Calculated properties

crystal	space group	method	lowest Fermi level attainable by p-type doping, referenced to the VBM [eV]	n-type doping limit below the conduction band minimum [eV]
Ru3SeS5	P212121	the study of doping limits (r2SCAN, against HSE06's band edges)	-0.30	-1.37